Compound; Symmetry; Case; Functional; Strain energy per atom [meV per atom]; Average in-plane stress (σxx + σyy)/2 (tensile > 0) [GPa]
ZrMo₂O₈ (zirconium molybdate); P3̄m1; biaxial ε∥ = -0.75%, (0001) plane; PBE+D3(BJ); 0.504; -0.816